Relaxed structures from a DFT study of Sc on Pt's site at the 1/2⟨110⟩ 60° dislocation in Pt (Fm-3m)

They can include metastable forms and reference structures, such as a clean host or a free molecule. Learned potentials proposed many of the starting structures, and made any amorphous part.

The defect in the dipole's cell (Pt629Sc), relaxed in PBEsol with the first 420 atoms held:
630
Lattice="42.2779 0 -0.6929 1.1936 27.1104 0.6847 0 0 8.3149" pbc="T T T"
Pt 19.886 1.14 -0.294
Pt 40.86 10.074 -0.264
Pt 42.398 12.442 -0.335
Pt 14.929 1.365 -0.198
Pt 28.166 5.28 -0.194
Pt 23.306 5.441 -0.23
Pt 25.012 7.633 -0.173
Pt 39.349 7.726 -0.17
Pt 36.134 9.88 -0.16
Pt 41.211 3.319 -0.053
Pt 33.006 5.25 -0.098
Pt 37.839 5.403 -0.083
Pt 29.799 7.508 -0.136
Pt 34.577 7.553 -0.115
Pt 31.403 9.778 -0.118
Pt 26.667 9.852 -0.117
Pt 23.578 12.271 -0.046
Pt 20.491 14.74 0.061
Pt 22.11 16.962 0.119
Pt 6.497 8.136 0.16
Pt 19.104 19.406 0.208
Pt 20.867 21.591 0.25
Pt 3.283 10.302 0.276
Pt 22.611 23.738 0.27
Pt 1.832 7.935 0.397
Pt 19.376 26.111 0.375
Pt 3.902 3.552 0.641
Pt 0.425 5.613 0.55
Pt 2.385 1.282 0.67
Pt 5.384 5.79 0.67
Pt 7.409 1.505 0.841
Pt 22.359 1.022 1.047
Pt 17.409 1.259 1.143
Pt 24.053 3.176 1.091
Pt 12.444 1.446 1.191
Pt 19.124 3.394 1.151
Pt 9.064 3.68 1.159
Pt 30.59 5.237 1.244
Pt 25.738 5.352 1.16
Pt 20.866 5.542 1.173
Pt 15.929 5.752 1.247
Pt 27.405 7.556 1.227
Pt 22.625 7.728 1.214
Pt 41.734 7.829 1.162
Pt 38.498 9.97 1.181
Pt 14.135 3.605 1.255
Pt 35.419 5.313 1.308
Pt 40.266 5.507 1.277
Pt 10.762 5.854 1.346
Pt 32.19 7.507 1.269
Pt 36.963 7.631 1.253
Pt 17.899 7.949 1.26
Pt 13.284 8.148 1.343
Pt 29.034 9.793 1.27
Pt 33.769 9.811 1.255
Pt 24.306 9.941 1.27
Pt 19.616 10.17 1.302
Pt 25.925 12.167 1.324
Pt 42.171 1.156 1.377
Pt 8.763 8.133 1.436
Pt 14.958 10.408 1.369
Pt 21.236 12.392 1.36
Pt 16.558 12.638 1.411
Pt 22.828 14.614 1.423
Pt 2.049 26.11 1.411
Pt 7.009 26.345 1.436
Pt 10.299 10.499 1.458
Pt 11.866 12.784 1.473
Pt 18.149 14.861 1.467
Pt 13.451 15.044 1.499
Pt 8.742 15.061 1.545
Pt 19.773 17.083 1.526
Pt 15.062 17.283 1.539
Pt 10.327 17.362 1.539
Pt 7.154 19.589 1.536
Pt 3.893 21.74 1.505
Pt 8.726 21.892 1.52
Pt 5.439 24.047 1.453
Pt 5.625 10.413 1.583
Pt 7.17 12.741 1.56
Pt 4.032 14.919 1.631
Pt 5.595 17.263 1.58
Pt 21.477 19.298 1.577
Pt 2.381 19.417 1.591
Pt 16.719 19.502 1.596
Pt 11.931 19.631 1.558
Pt 13.566 21.857 1.617
Pt 10.327 24.161 1.561
Pt 4.186 8.041 1.68
Pt 0.937 10.184 1.742
Pt 2.468 12.557 1.679
Pt 18.426 21.693 1.653
Pt 20.14 23.853 1.695
Pt 15.229 24.049 1.711
Pt 21.849 25.993 1.715
Pt 11.971 26.372 1.709
Pt 16.908 26.219 1.792
Pt 2.878 5.714 1.933
Pt 1.406 3.435 2.005
Pt 4.893 1.414 2.082
Pt 6.46 3.672 2.175
Pt 42.398 12.442 2.437
Pt 19.886 1.14 2.478
Pt 9.943 1.492 2.474
Pt 21.594 3.28 2.498
Pt 23.306 5.441 2.541
Pt 40.859 10.074 2.507
Pt 14.929 1.365 2.573
Pt 16.637 3.508 2.587
Pt 28.166 5.28 2.577
Pt 18.411 5.65 2.59
Pt 8.079 5.824 2.644
Pt 29.799 7.508 2.636
Pt 25.012 7.633 2.599
Pt 39.349 7.726 2.602
Pt 20.252 7.835 2.617
Pt 36.134 9.88 2.612
Pt 41.211 3.319 2.719
Pt 11.615 3.668 2.662
Pt 33.006 5.25 2.674
Pt 37.839 5.403 2.688
Pt 13.394 5.828 2.683
Pt 34.577 7.553 2.657
Pt 15.576 8.061 2.684
Pt 31.403 9.778 2.654
Pt 26.667 9.852 2.654
Pt 21.955 10.049 2.667
Pt 17.285 10.295 2.717
Pt 23.578 12.271 2.726
Pt 11.017 8.177 2.773
Pt 12.629 10.482 2.798
Pt 18.898 12.518 2.77
Pt 14.214 12.732 2.826
Pt 20.491 14.74 2.833
Pt 2.986 23.939 2.84
Pt 4.534 26.236 2.789
Pt 6.497 8.136 2.932
Pt 7.97 10.47 2.898
Pt 9.519 12.784 2.899
Pt 15.803 14.967 2.87
Pt 11.096 15.078 2.904
Pt 22.11 16.962 2.891
Pt 17.423 17.193 2.923
Pt 7.96 17.331 2.938
Pt 12.695 17.344 2.923
Pt 4.767 19.512 2.939
Pt 9.541 19.634 2.925
Pt 6.312 21.83 2.886
Pt 11.142 21.902 2.95
Pt 7.883 24.131 2.87
Pt 9.486 26.403 2.935
Pt 3.283 10.302 3.048
Pt 4.817 12.664 3.001
Pt 6.387 15.004 2.968
Pt 3.231 17.173 3.01
Pt 19.104 19.406 2.98
Pt 14.325 19.58 2.967
Pt 20.867 21.591 3.021
Pt 15.994 21.783 3.035
Pt 22.611 23.738 3.042
Pt 12.779 24.121 3.044
Pt 1.679 14.814 3.077
Pt 17.681 23.958 3.103
Pt 19.376 26.111 3.147
Pt 1.832 7.935 3.169
Pt 14.443 26.308 3.173
Pt 0.425 5.613 3.322
Pt 2.385 1.282 3.441
Pt 3.902 3.552 3.412
Pt 5.385 5.79 3.442
Pt 7.409 1.505 3.613
Pt 22.359 1.022 3.818
Pt 17.409 1.259 3.915
Pt 24.053 3.176 3.863
Pt 19.124 3.394 3.923
Pt 9.064 3.68 3.931
Pt 25.738 5.352 3.931
Pt 20.866 5.543 3.944
Pt 41.734 7.829 3.933
Pt 12.444 1.446 3.963
Pt 14.135 3.605 4.027
Pt 30.59 5.237 4.016
Pt 40.266 5.507 4.048
Pt 15.929 5.752 4.018
Pt 32.19 7.507 4.04
Pt 27.405 7.556 3.998
Pt 36.963 7.631 4.025
Pt 22.625 7.728 3.986
Pt 17.9 7.949 4.032
Pt 29.034 9.793 4.042
Pt 33.769 9.811 4.026
Pt 24.306 9.941 4.042
Pt 38.498 9.97 3.953
Pt 42.171 1.156 4.149
Pt 35.419 5.313 4.079
Pt 10.763 5.854 4.118
Pt 13.284 8.148 4.114
Pt 19.616 10.17 4.074
Pt 14.958 10.408 4.14
Pt 25.925 12.167 4.095
Pt 21.236 12.392 4.132
Pt 8.763 8.133 4.208
Pt 10.299 10.499 4.23
Pt 16.558 12.638 4.183
Pt 11.866 12.784 4.245
Pt 22.828 14.614 4.195
Pt 18.149 14.861 4.239
Pt 5.439 24.047 4.225
Pt 2.049 26.11 4.182
Pt 7.009 26.345 4.208
Pt 7.17 12.741 4.331
Pt 13.451 15.044 4.271
Pt 8.742 15.061 4.316
Pt 19.773 17.083 4.298
Pt 15.062 17.283 4.311
Pt 10.327 17.362 4.311
Pt 21.477 19.298 4.349
Pt 7.153 19.589 4.308
Pt 11.931 19.631 4.33
Pt 3.893 21.74 4.277
Pt 8.726 21.892 4.292
Pt 10.327 24.161 4.332
Pt 5.625 10.413 4.355
Pt 2.468 12.557 4.45
Pt 4.032 14.919 4.403
Pt 5.595 17.263 4.352
Pt 2.381 19.417 4.362
Pt 16.719 19.502 4.367
Pt 18.426 21.693 4.425
Pt 13.566 21.857 4.389
Pt 4.186 8.041 4.452
Pt 0.937 10.184 4.514
Pt 20.14 23.853 4.467
Pt 15.229 24.049 4.482
Pt 21.849 25.992 4.487
Pt 11.971 26.372 4.48
Pt 16.908 26.219 4.564
Pt 2.878 5.714 4.705
Pt 1.406 3.435 4.777
Pt 4.894 1.414 4.854
Pt 6.46 3.672 4.947
Pt 19.886 1.14 5.25
Pt 9.943 1.492 5.246
Pt 42.398 12.442 5.208
Pt 14.929 1.365 5.345
Pt 21.594 3.28 5.27
Pt 28.166 5.28 5.349
Pt 23.306 5.441 5.313
Pt 40.859 10.074 5.279
Pt 16.638 3.508 5.359
Pt 11.615 3.668 5.433
Pt 33.006 5.25 5.445
Pt 18.412 5.65 5.362
Pt 8.079 5.824 5.416
Pt 29.799 7.508 5.408
Pt 25.012 7.633 5.37
Pt 34.577 7.553 5.428
Pt 39.349 7.726 5.373
Pt 20.252 7.835 5.389
Pt 31.403 9.778 5.425
Pt 26.667 9.852 5.426
Pt 36.134 9.88 5.384
Pt 21.955 10.049 5.439
Pt 41.211 3.319 5.491
Pt 37.839 5.403 5.46
Pt 13.394 5.828 5.455
Pt 15.576 8.061 5.456
Pt 11.017 8.177 5.545
Pt 17.285 10.295 5.489
Pt 23.578 12.271 5.498
Pt 18.898 12.518 5.542
Pt 12.629 10.482 5.569
Pt 14.214 12.732 5.597
Pt 20.491 14.74 5.604
Pt 15.803 14.967 5.641
Pt 2.986 23.939 5.612
Pt 7.883 24.131 5.642
Pt 4.534 26.236 5.56
Pt 6.497 8.136 5.703
Pt 7.97 10.47 5.67
Pt 9.519 12.784 5.67
Pt 6.387 15.004 5.739
Pt 11.096 15.078 5.675
Pt 22.11 16.962 5.663
Pt 17.423 17.193 5.695
Pt 7.96 17.331 5.71
Pt 12.695 17.344 5.695
Pt 4.767 19.512 5.711
Pt 9.541 19.634 5.697
Pt 14.325 19.58 5.739
Pt 6.312 21.83 5.658
Pt 11.142 21.902 5.722
Pt 9.486 26.403 5.706
Pt 3.283 10.302 5.819
Pt 4.817 12.664 5.772
Pt 1.679 14.814 5.848
Pt 3.231 17.173 5.782
Pt 19.104 19.406 5.751
Pt 20.867 21.591 5.793
Pt 15.994 21.783 5.807
Pt 22.61 23.738 5.813
Pt 12.779 24.121 5.815
Pt 1.832 7.935 5.94
Pt 17.68 23.958 5.875
Pt 19.376 26.111 5.919
Pt 14.443 26.308 5.944
Pt 0.425 5.613 6.093
Pt 2.385 1.282 6.213
Pt 3.902 3.552 6.184
Pt 5.385 5.79 6.213
Pt 7.409 1.505 6.384
Pt 22.359 1.022 6.59
Pt 24.053 3.176 6.634
Pt 17.409 1.259 6.687
Pt 12.444 1.446 6.735
Pt 19.124 3.394 6.695
Pt 9.064 3.68 6.702
Pt 25.738 5.352 6.703
Pt 20.866 5.543 6.716
Pt 41.734 7.829 6.705
Pt 38.498 9.97 6.725
Pt 14.135 3.605 6.798
Pt 30.59 5.237 6.788
Pt 40.266 5.507 6.82
Pt 15.929 5.752 6.79
Pt 32.19 7.507 6.812
Pt 27.405 7.556 6.77
Pt 36.963 7.631 6.797
Pt 22.625 7.728 6.758
Pt 17.9 7.949 6.803
Pt 29.034 9.793 6.814
Pt 33.769 9.811 6.798
Pt 24.306 9.941 6.814
Pt 19.616 10.17 6.846
Pt 42.171 1.156 6.921
Pt 35.419 5.313 6.851
Pt 10.762 5.854 6.889
Pt 13.284 8.148 6.886
Pt 14.958 10.408 6.912
Pt 25.925 12.167 6.867
Pt 21.236 12.392 6.904
Pt 8.763 8.133 6.98
Pt 10.299 10.499 7.002
Pt 16.558 12.638 6.954
Pt 11.866 12.784 7.017
Pt 22.828 14.614 6.966
Pt 18.149 14.861 7.011
Pt 13.451 15.044 7.042
Pt 3.893 21.74 7.048
Pt 5.439 24.047 6.996
Pt 2.049 26.11 6.954
Pt 7.009 26.345 6.979
Pt 5.625 10.413 7.126
Pt 7.17 12.741 7.103
Pt 8.742 15.061 7.088
Pt 19.773 17.083 7.07
Pt 5.595 17.263 7.123
Pt 15.062 17.283 7.083
Pt 10.327 17.362 7.083
Pt 21.477 19.298 7.12
Pt 2.381 19.417 7.134
Pt 16.719 19.502 7.139
Pt 7.153 19.589 7.08
Pt 11.931 19.631 7.101
Pt 8.726 21.892 7.063
Pt 10.327 24.161 7.104
Pt 4.186 8.041 7.224
Pt 2.468 12.557 7.222
Pt 4.032 14.919 7.174
Pt 18.426 21.693 7.196
Pt 13.566 21.857 7.16
Pt 20.14 23.853 7.239
Pt 0.937 10.184 7.286
Pt 15.229 24.049 7.254
Pt 21.849 25.992 7.259
Pt 16.908 26.219 7.336
Pt 11.971 26.372 7.252
Pt 1.406 3.435 7.549
Pt 2.878 5.714 7.477
Pt 4.893 1.414 7.625
Pt 6.46 3.672 7.718
Pt 9.943 1.492 8.018
Pt 21.594 3.28 8.042
Pt 16.637 3.508 8.131
Pt 18.411 5.65 8.134
Pt 11.615 3.668 8.205
Pt 8.079 5.824 8.187
Pt 13.393 5.828 8.227
Pt 20.252 7.835 8.16
Pt 15.576 8.061 8.227
Pt 21.955 10.049 8.211
Pt 11.017 8.177 8.317
Pt 17.285 10.295 8.261
Pt 12.629 10.482 8.341
Pt 18.898 12.518 8.314
Pt 4.533 26.236 8.332
Pt 7.97 10.47 8.442
Pt 14.214 12.732 8.369
Pt 9.519 12.784 8.442
Pt 15.803 14.967 8.413
Pt 11.096 15.078 8.447
Pt 6.312 21.83 8.429
Pt 2.986 23.939 8.384
Pt 7.883 24.131 8.414
Pt 4.817 12.664 8.544
Pt 6.387 15.004 8.511
Pt 17.423 17.193 8.467
Pt 7.96 17.331 8.482
Pt 12.695 17.344 8.467
Pt 4.767 19.512 8.483
Pt 9.541 19.634 8.468
Pt 14.325 19.58 8.511
Pt 11.142 21.902 8.493
Pt 9.485 26.403 8.478
Pt 1.679 14.814 8.62
Pt 3.231 17.173 8.554
Pt 15.994 21.783 8.578
Pt 17.68 23.958 8.647
Pt 12.779 24.121 8.587
Pt 14.443 26.308 8.716
Pt 24.826 0.914 -0.369
Pt 29.761 0.779 -0.293
Pt 26.501 3.088 -0.289
Pt 39.262 14.59 -0.26
Pt 37.699 12.223 -0.212
Pt 31.408 2.981 -0.136
Pt 28.276 12.092 -0.077
Pt 32.986 12.079 -0.124
Pt 29.859 14.347 -0.052
Pt 34.56 14.396 -0.143
Pt 34.728 0.802 -0.011
Pt 39.689 1.031 0.014
Pt 36.294 3.099 -0.029
Pt 25.169 14.496 0.011
Pt 31.43 16.629 -0.038
Pt 32.954 19.014 0.001
Pt 26.769 16.728 0.054
Pt 28.441 18.992 0.085
Pt 31.018 21.282 0.095
Pt 23.828 19.184 0.162
Pt 25.814 21.385 0.174
Pt 27.616 23.531 0.171
Pt 32.697 23.466 0.24
Pt 29.301 25.694 0.234
Pt 24.327 25.874 0.279
Pt 34.331 25.64 0.591
Pt 36.287 21.353 0.749
Pt 37.806 23.585 0.779
Pt 42.797 23.824 0.779
Pt 39.344 25.857 0.753
Pt 41.303 21.532 0.867
Pt 27.285 0.829 1.02
Pt 39.895 19.214 1.022
Pt 28.949 3.024 1.148
Pt 40.051 12.33 1.114
Pt 41.608 14.704 1.061
Pt 38.444 16.846 1.143
Pt 35.343 12.133 1.223
Pt 36.915 14.472 1.19
Pt 32.245 0.743 1.265
Pt 33.85 3.01 1.326
Pt 30.631 12.058 1.29
Pt 32.209 14.349 1.295
Pt 33.764 16.65 1.294
Pt 35.226 18.989 1.259
Pt 37.196 0.904 1.404
Pt 38.746 3.202 1.354
Pt 27.513 14.404 1.368
Pt 29.099 16.652 1.396
Pt 30.704 18.953 1.43
Pt 24.441 16.838 1.476
Pt 26.148 19.074 1.512
Pt 28.313 21.308 1.521
Pt 33.575 21.293 1.506
Pt 30.129 23.474 1.537
Pt 23.316 21.483 1.601
Pt 25.096 23.625 1.605
Pt 26.807 25.766 1.622
Pt 0.869 17.07 1.683
Pt 31.778 25.682 1.725
Pt 35.228 23.449 2.038
Pt 36.822 25.72 2.112
Pt 41.833 25.983 2.123
Pt 40.314 23.703 2.185
Pt 42.276 19.314 2.333
Pt 38.836 21.43 2.254
Pt 24.824 0.913 2.403
Pt 40.791 16.962 2.448
Pt 29.742 0.8 2.48
Pt 26.501 3.087 2.483
Pt 39.263 14.588 2.51
Pt 37.534 19.107 2.514
Pt 31.408 2.984 2.638
Pt 32.985 12.076 2.649
Pt 37.7 12.221 2.56
Pt 34.563 14.382 2.632
Pt 36.106 16.724 2.606
Pt 36.292 3.094 2.741
Pt 28.276 12.092 2.694
Pt 29.861 14.351 2.72
Pt 31.431 16.633 2.735
Pt 34.719 0.791 2.76
Pt 39.68 1.03 2.782
Pt 25.169 14.496 2.782
Pt 26.768 16.728 2.826
Pt 32.965 18.99 2.767
Pt 28.438 18.987 2.857
Pt 23.825 19.182 2.935
Pt 30.926 21.28 2.867
Pt 25.776 21.38 2.949
Pt 1.465 21.638 2.913
Pt 27.592 23.526 2.945
Pt 32.635 23.467 3.02
Pt 29.282 25.691 3.006
Pt 24.325 25.873 3.051
Pt 34.307 25.627 3.364
Pt 36.318 21.346 3.535
Pt 42.8 23.827 3.549
Pt 39.333 25.855 3.52
Pt 41.318 21.532 3.632
Pt 37.809 23.582 3.551
Pt 27.284 0.83 3.795
Pt 41.608 14.704 3.833
Pt 39.898 19.21 3.788
Pt 28.949 3.025 3.923
Pt 40.05 12.33 3.886
Pt 38.446 16.842 3.913
Pt 32.25 0.739 4.036
Pt 35.343 12.131 3.997
Pt 36.916 14.469 3.957
Pt 35.225 19.001 4.044
Pt 33.85 3.009 4.097
Pt 38.747 3.204 4.123
Pt 30.631 12.06 4.062
Pt 27.513 14.404 4.14
Pt 32.209 14.351 4.066
Pt 33.764 16.654 4.062
Pt 37.2 0.907 4.175
Pt 29.098 16.652 4.169
Pt 24.441 16.838 4.248
Pt 30.704 18.955 4.201
Pt 26.149 19.074 4.285
Pt 28.319 21.307 4.286
Pt 33.601 21.316 4.313
Pt 30.122 23.472 4.319
Pt 23.318 21.483 4.379
Pt 25.096 23.625 4.382
Pt 26.805 25.766 4.396
Pt 0.869 17.071 4.455
Pt 31.764 25.694 4.473
Pt 35.256 23.446 4.815
Pt 36.833 25.722 4.882
Pt 41.837 25.987 4.892
Pt 38.881 21.432 5.013
Pt 40.327 23.711 4.953
Pt 42.274 19.316 5.106
Pt 24.825 0.914 5.175
Pt 40.791 16.963 5.22
Pt 29.761 0.779 5.259
Pt 26.501 3.088 5.255
Pt 37.699 12.222 5.332
Pt 39.262 14.588 5.283
Pt 37.547 19.103 5.28
Pt 31.408 2.981 5.408
Pt 32.986 12.08 5.421
Pt 34.56 14.395 5.404
Pt 36.108 16.712 5.37
Pt 34.732 0.801 5.53
Pt 36.295 3.099 5.511
Pt 28.276 12.092 5.466
Pt 29.86 14.35 5.492
Pt 31.43 16.635 5.507
Pt 32.963 19.006 5.529
Pt 39.693 1.036 5.552
Pt 25.169 14.497 5.554
Pt 26.769 16.728 5.597
Pt 28.44 18.99 5.629
Pt 31.03 21.286 5.636
Pt 23.829 19.184 5.707
Pt 25.82 21.385 5.724
Pt 1.469 21.638 5.687
Pt 27.614 23.53 5.718
Pt 32.664 23.475 5.804
Pt 29.295 25.694 5.781
Pt 24.326 25.874 5.823
Pt 34.337 25.634 6.134
Pt 36.387 21.336 6.315
Pt 37.831 23.592 6.322
Pt 42.801 23.826 6.322
Pt 39.354 25.866 6.291
Pt 41.311 21.534 6.41
Pt 27.289 0.831 6.565
Pt 41.608 14.704 6.604
Pt 39.896 19.214 6.565
Pt 28.952 3.022 6.692
Pt 40.05 12.331 6.658
Pt 36.915 14.474 6.732
Pt 38.443 16.845 6.685
Pt 32.257 0.74 6.807
Pt 30.631 12.059 6.833
Pt 35.342 12.136 6.768
Pt 32.209 14.355 6.837
Pt 33.76 16.676 6.836
Pt 35.244 18.994 6.801
Pt 37.223 0.926 6.947
Pt 33.852 3.013 6.869
Pt 38.751 3.207 6.896
Pt 27.513 14.405 6.911
Pt 29.099 16.657 6.941
Pt 24.441 16.838 7.019
Pt 30.708 18.962 6.97
Pt 26.151 19.074 7.056
Pt 28.394 21.314 7.059
Sc 33.676 21.292 7.061
Pt 23.33 21.486 7.146
Pt 30.147 23.472 7.089
Pt 0.869 17.071 7.227
Pt 25.106 23.628 7.151
Pt 26.813 25.769 7.167
Pt 31.804 25.657 7.261
Pt 35.292 23.473 7.58
Pt 40.322 23.709 7.727
Pt 36.877 25.765 7.653
Pt 41.84 25.986 7.666
Pt 38.85 21.434 7.803
Pt 42.273 19.316 7.878
Pt 40.791 16.964 7.991
Pt 37.539 19.106 8.06
Pt 36.106 16.717 8.151
Pt 1.465 21.637 8.458
